Calculated properties

Compound & Method & Remark & E$_{c}$ − E$_{F}$ at the interface [eV] & E$_{F}$ − E$_{v}$ at the interface [eV] \\
\hline
Im-3m Fe(100) on P63mc BeO(11-20) & r2SCAN+rVV10 with HSE06 band edges & this method failed a lab check: a barrier's change between two metals on one substrate & 4.52 & 5.07 \\